DFT results

Mo3Zn (Pm-3n, #223) was studied in HSE06, where its density of states within about 0.4 eV of the Fermi level equals 0.522 states/eV per atom.
The (100) surface of Cd5OS4 (I-4m2) (8.1 Å film) was studied in HSE06 (remark: doubtful: the cells may differ in a second way, such as a distortion that only some of them made, so their differences needn't come from the stated change), where its calculated band gap equals 2.15 eV.
AsP3 (R3m) was studied in r2SCAN+D3(BJ), where its density of states within about 0.4 eV of the Fermi level equals 0.151 states/eV per atom.
Within r2SCAN+D3(BJ), a sheet of Sn2PtS6 (C2/m) (1 layer) is found to have a mean distance to the nearest neighbour of 2.463 Å, a height between the outermost atoms of 2.980 Å, a lattice constant a of 3.617 Å and a lattice constant b of 18.70 Å.
A Cd dopant on a Mg site (Cd_Mg) in BaMgSr2 (C2/m, #12) (1 in 8) was studied in HSEsol, where its density of states within about 0.4 eV of the Fermi level equals 0.915 states/eV per atom.
Mg substituting for Si in Ti3C2Si (P63/mmc) (1 in 8) was studied in r2SCAN, where its substitution energy equals 1.36 eV.
a (110)-oriented BCaN3Sr2 surface (P4/mmm, #123) (10.4 Å film) was studied in PBEsol, where its surface energy equals 0.52 J/m2.
Within r2SCAN, a (100)-oriented Ga2In2Mg7 surface (C2/m, #12) (6.8 Å film) is found to have a work function of 3.86 eV.
Within HSEsol, HfSi2 (hafnium disilicide) (C2/c, #15) is found to have a density of states within about 0.4 eV of the Fermi level of 0.204 states/eV per atom.
Ba2Ge3InZn4 (P-4m2, #115) was studied in BEEF-vdW, where its density of states within about 0.4 eV of the Fermi level equals 0.288 states/eV per atom.
A 2D sheet of NiSe6Ta2 (C2/m, #12) (1 layer) was studied in r2SCAN+D3(BJ), where its mean distance to the nearest neighbour equals 2.448 Å, its height between the outermost atoms equals 3.766 Å, its lattice constant a equals 3.390 Å and its lattice constant b equals 18.48 Å.
Within AM05, a P dopant on a S site (P_S) in CNNaS (Pnma, #62) (1 in 8) is found to have a net spin moment of the cell of 1 μB and a largest spin moment on one atom of 0.313 μB.
A neutral W-on-Y antisite defect (W_Y) in O4WY (Cmmm, #65) (24-atom cell) was studied in PBEsol, where its density of states within about 0.4 eV of the Fermi level equals 0.435 states/eV per atom.
a (100)-oriented BaCoNd2O5 surface (Immm, #71) (3.7 Å film) was studied in PBEsol, where its density of states within about 0.2 eV of the Fermi level equals 1.204 states/eV per atom, its spin polarisation near the Fermi level equals 44.95 % and its largest spin moment on one atom equals 2.771 μB.
Sb substituting for Se (site 4 of 7) in HfSn3SSe7 (P3m1) (1 in 21) was studied in r2SCAN+D3(BJ) (remark: doubtful: the moment doesn't fit the electron count, so bands are partly filled on this k-mesh), where its net spin moment of the cell equals 0.750 μB and its largest spin moment on one atom equals 0.124 μB.
Within HSE06, a (100)-oriented Co2La3N3Si2 surface (I4/mmm, #139) (3.8 Å film) (remark: doubtful: it includes the strain energy of another functional's geometry) is found to have a surface energy of 1.43 J/m2.
Within OFR2, As2Au3CsRb2 (R-3m, #166) is found to have a hole mass (harmonic mean over directions) of 0.619 m_e.
Within PBEsol, FeNbPd14 (P4/mmm, #123) is found to have a density of states within about 0.4 eV of the Fermi level of 1.053 states/eV per atom, a spin polarisation near the Fermi level of -9.14 % and a largest spin moment on one atom of 3.309 μB.
Within r2SCAN, a S dopant on a Si site (S_Si) in hexagonal molybdenum disilicide (1 in 18) is found to have a lattice constant a of 4.593 Å, a lattice constant c of 6.605 Å, a mean distance from the doped site to its 10 nearest neighbours of 2.646 Å and a change in volume per atom of 0.854 %.
a (11-20)-oriented CrN4Ti3 surface (R-3m, #166) (7.4 Å film) was studied in PBEsol (remark: doubtful), where its surface energy equals 2.80 J/m2.
Within PBEsol, a neutral Ta-on-Zr antisite defect (Ta_Zr) (site 2 of 4) in AlC3Ta2Zr2 (P3m1, #156) (48-atom cell, from the pure elements) is found to have a defect formation energy of 0.15 eV.
A neutral missing Ga atom (v_Ga) in GaLaNi (P63/mmc, #194) (24-atom cell, from the pure elements) was studied in PBEsol, where its defect formation energy equals 1.74 eV.
The (100) surface of MgMnGe (P4/nmm) (3.8 Å film) was studied in MACE-MPA-0 (machine-learned potential), where its surface energy equals 1.12 J/m2.
A (100) film of HfTi2O (about 9 Å thick (on the ordered crystal's own axes)) was studied in HSE06, where its calculated band gap equals 0.00 eV.
LaN6Y5 (C2/m, #12) was studied in r2SCAN, where its volume equals 15.3 Å³/atom.
Fe4Mn3 (R3m, #160) was studied in MACE-MPA-0 (machine-learned potential) (remark: not the ground state), where its shear modulus (Hill average) equals 75.19 GPa, its Young's modulus (Hill average) equals 191.3 GPa, its elastic constant C11 equals 284.3 GPa, its elastic constant C12 equals 91.95 GPa, its elastic constant C13 equals 44.87 GPa and its elastic constant C33 equals 325.7 GPa.
Within HSE06, a neutral missing Sb atom (v_Sb) (5-fold site) in Ba2Pd4Sb3Sn (P-4m2, #115) (30-atom cell) is found to have a density of states within about 0.4 eV of the Fermi level of 0.385 states/eV per atom.
Within HISS, a (100)-oriented FeRu2V5 surface (I4/mmm, #139) (6.2 Å film) is found to have a calculated band gap of 0.00 eV.
Within LDA, a 2D sheet of FInSe (C2/m, #12) (2 layers) is found to have a calculated smallest direct gap of 1.289 eV.
a (100)-oriented Fe2GePY surface (I4mm, #107) (5.8 Å film) was studied in LDA, where its density of states within about 0.2 eV of the Fermi level equals 1.078 states/eV per atom, its spin polarisation near the Fermi level equals -33.48 % and its largest spin moment on one atom equals 0.924 μB.
Within PET-OMAD-S (machine-learned potential), HfPt2 (I4/mmm) is found to have an elastic constant C44 of 72.37 GPa and a Poisson's ratio (Hill average) of 0.370.
Within evGW0@PBEsol, Ir substituting for As in Ag3AsS4 (Pmn21) (1 in 4) (remark: doubtful) is found to have a calculated widest gap near the Fermi level of 0.692 eV and a calculated gap between filled and empty levels of 0.692 eV.